| Formula | Symmetry | Theory | Formation energy [eV/atom] |
|---|---|---|---|
| LaAgGa2 | R-3m | r2SCAN | -0.5 |
| Zr3Ni2Ga | P4/mmm | PET-OMat-S (machine-learned potential) | -0.4 |
| Y5Pb2O12 | C2/m | MACE-MPA-0 (machine-learned potential) | -2.7 |
| Ca2ScN3 | Immm | optB86b-vdW | -1.0 |